Calculated properties

1. gaseous Ir(EtCp)(C2H4)2, name: (ethylcyclopentadienyl)bis(ethylene)iridium: r2SCAN-D4//ωB97X-D3(BJ) (remark: not checked against measurements; the ion is at best metastable) EA_ad -0.37 eV, vertical detachment energy of the anion 0.43 eV